DFT-HSE06 gives intermetallic Zr<sub>2</sub>TiCo<sub>3</sub>Cu<sub>6</sub> (space group Fmmm, No. 69) (+1.6% (001) biaxial strain) a density of states within about 0.4 eV of the Fermi energy of 0.245 states/eV per atom, a strain energy of 4.837 meV atom⁻¹ and an average of the two in-plane principal stresses (tension taken as positive) of 3.548 GPa.
N12 gives intermetallic Lu<sub>2</sub>Ni<sub>8</sub>ZnAu (space group P-4m2, No. 115) a density of states within about 0.4 eV of the Fermi energy of 0.911 states/eV per atom.
DFT-PBEsol gives In2Ru (space group P4/mmm) a density of states within about 0.4 eV of the Fermi energy of 0.479 states/eV per atom.
DFT-PBEsol gives La2NiGa10 (space group I4/mmm) a density of states within about 0.4 eV of the Fermi energy of 0.274 states/eV per atom.
DFT-PBEsol predicts that Ba<sub>7</sub>Y<sub>3</sub>C<sub>2</sub> (barium yttrium carbide) (space group Cmmm, No. 65) (keeping the Ba<sub>7</sub>Y<sub>3</sub>O<sub>2</sub> lattice) has a density of states within about 0.4 eV of the Fermi energy of 1.731 states/eV per atom.
r²SCAN+D3(BJ) predicts that W3TaS8 (space group P-6m2) has a density of states within about 0.4 eV of the Fermi energy of 0.180 states/eV per atom.
AM05 gives ordered ScHf<sub>0.5</sub>Zr<sub>1.5</sub>Zn<sub>3</sub> (space group I4mm, No. 107) a density of states within about 0.4 eV of the Fermi energy of 0.741 states/eV per atom.
optB86b-vdW predicts that intermetallic Nb<sub>8</sub>Ru<sub>3</sub>Zn (space group P4/mmm, No. 123) has a density of states within about 0.4 eV of the Fermi energy of 0.832 states/eV per atom.
DFT-PBEsol predicts that intermetallic Ni<sub>5</sub>In (space group Cmmm, No. 65) (FM ordering) has a density of states within about 0.4 eV of the Fermi energy of 1.414 states/eV per atom, a spin polarization near E<sub>F</sub> of -27.57 % and a maximum local spin moment of 0.298 μ_B.
DFT-PBEsol gives ordered Ta<sub>0.25</sub>Nb<sub>0.75</sub>Co<sub>2</sub>Al (space group Pm-3m, No. 221) a density of states within about 0.4 eV of the Fermi energy of 0.530 states/eV per atom, a spin polarization near E<sub>F</sub> of 9.43 % and a maximum local spin moment of 0.992 μ_B.
MS-PBEl predicts that intermetallic Ti<sub>5</sub>Ni<sub>3</sub>Pd<sub>3</sub>Al (space group Imm2, No. 44) (under 6 GPa pressure) has a density of states within about 0.4 eV of the Fermi energy of 1.009 states/eV per atom.
revTPSS predicts that AuSnSb (gold tin antimonide) (space group P2<sub>1</sub>3, No. 198) has a density of states within about 0.4 eV of the Fermi energy of 0.428 states/eV per atom.